First-principles data

At the DFT (r2SCAN) level, Bi6NbO12 in R-3, no. 148 shows a shear modulus of 30 GPa and a Young's modulus E of 80 GPa.

According to r2SCAN+rVV10, CsTmCdTe3 in Cmcm, no. 63 has a shear modulus of 15 GPa and a Young's modulus E of 37 GPa.

At the r2SCAN+rVV10 level, ScMg2Sn in P4/mmm shows a shear modulus of 48 GPa and a Young's modulus E of 115 GPa.

According to DFT (r2SCAN), PbHfS3 in Pnma, no. 62 has a shear modulus of 21 GPa and a Young's modulus E of 51 GPa.

According to DFT (r2SCAN), Na2Ti3O7-type lithium trititanate has a shear modulus of 58 GPa and a Young's modulus E of 147 GPa.

According to r2SCAN+rVV10, La4ThBi5 in I4/m, no. 87 has a shear modulus of 32 GPa and a Young's modulus E of 82 GPa.

According to r2SCAN+D4, PtRhTe3 in R-3m, no. 166 has a shear modulus of 31 GPa and a Young's modulus E of 80 GPa.

According to DFT-PBEsol, Ni7Ge in Fm-3m has a shear modulus of 90 GPa and a Young's modulus E of 238 GPa.

According to r2SCAN+rVV10, SrBeF4 in P21/c has a shear modulus of 26 GPa and a Young's modulus E of 69 GPa.

According to DFT (r2SCAN), Pt7Cu5 in Pmm2, no. 25 has a shear modulus of 72 GPa and a Young's modulus E of 196 GPa.

According to DFT (r2SCAN), Ca4OF6 in P42/nmc, no. 137 has a shear modulus of 40 GPa and a Young's modulus E of 105 GPa.

At the r2SCAN+rVV10 level, MgPdZn2 in I4/mmm, no. 139 shows a shear modulus of 45 GPa and a Young's modulus E of 120 GPa.

At the r2SCAN+U level, Mn(SeO3)2 in P21/c shows a shear modulus of 29 GPa and a Young's modulus E of 70 GPa.

At the DFT (r2SCAN) level, Sc6Al2N in Fm-3m shows a shear modulus of 55 GPa and a Young's modulus E of 134 GPa.

According to r2SCAN+rVV10, ErHSe in P-6m2, no. 187 has a shear modulus of 75 GPa and a Young's modulus E of 179 GPa.

At the DFT (r2SCAN) level, Zr6AlO in R-3, no. 148 shows a shear modulus of 44 GPa and a Young's modulus E of 117 GPa.